First-principles data

At the DD-RSH-CAM level, a Nb substitutional on Ga in indium gallium zinc oxide (R3m, rhombohedral) shows a nearest-neighbour Nb–O distance, charge state +2 of 1.87 angstrom, an off-center displacement of Nb (charge state +2) of 0.00 angstrom, a nearest-neighbour Nb–O distance, charge state +1 of 1.87 angstrom and an off-center displacement of Nb (charge state +1) of 0.09 angstrom.
According to r²SCAN, a Nb substitutional on Zr in PZT 50/50 (R3m, rhombohedral) has a nearest-neighbour Nb–O distance, charge state +1 of 1.88 angstrom, an off-center displacement of Nb (charge state +1) of 0.02 angstrom, a nearest-neighbour Nb–O distance, charge state 0 of 1.86 angstrom, an off-center displacement of Nb (charge state 0) of 0.06 angstrom, a nearest-neighbour Nb–O distance, charge state -1 of 1.95 angstrom and an off-center displacement of Nb (charge state -1) of 0.05 angstrom.
According to r²SCAN, a Nb substitutional on W in tungsten(VI) oxide (P2_1/c, monoclinic) (remark: this charge state isn't settled) has a nearest-neighbour Nb–O distance, charge state +2 of 1.83 angstrom, an off-center displacement of Nb (charge state +2) of 0.50 angstrom, a nearest-neighbour Nb–O distance, charge state -1 of 1.81 angstrom and an off-center displacement of Nb (charge state -1) of 0.05 angstrom.
According to HSE06, Nb on Si's site in α-quartz SiO2 (P3221) has a nearest-neighbour Nb–O distance, charge state +1 of 1.82 angstrom, an off-center displacement of Nb (charge state +1) of 0.11 angstrom, a nearest-neighbour Nb–O distance, charge state 0 of 1.89 angstrom, an off-center displacement of Nb (charge state 0) of 0.11 angstrom, a nearest-neighbour Nb–O distance, charge state -2 of 1.82 angstrom and an off-center displacement of Nb (charge state -2) of 0.68 angstrom.
At the DD-RSH-CAM level, a Nb substitutional on Zn in zinc oxide (remark: this charge state isn't settled) shows a nearest-neighbour Nb–O distance, charge state +3 of 1.84 angstrom, an off-center displacement of Nb (charge state +3) of 0.03 angstrom, a nearest-neighbour Nb–O distance, charge state +2 of 1.90 angstrom and an off-center displacement of Nb (charge state +2) of 0.15 angstrom.
According to HSE06, a Nb substitutional on La in hexagonal lanthana (remark: this charge state isn't settled) has a nearest-neighbour Nb–O distance, charge state +3 of 1.87 angstrom and an off-center displacement of Nb (charge state +3) of 0.39 angstrom.
According to HSE06, Nb on Sn's site in alpha-SnO (P4/nmm) has a nearest-neighbour Nb–O distance, charge state +2 of 1.94 angstrom, an off-center displacement of Nb (charge state +2) of 0.31 angstrom, a nearest-neighbour Nb–O distance, charge state +1 of 1.96 angstrom and an off-center displacement of Nb (charge state +1) of 0.41 angstrom.
At the r²SCAN level, a Nb substitutional on Y in C-type yttria (Wyckoff 8a site, 6-fold coordinated by O, mean neighbour distance 2.28 Å) (remark: this charge state isn't settled) shows a nearest-neighbour Nb–O distance, charge state -2 of 2.24 angstrom and an off-center displacement of Nb (charge state -2) of 0.18 angstrom.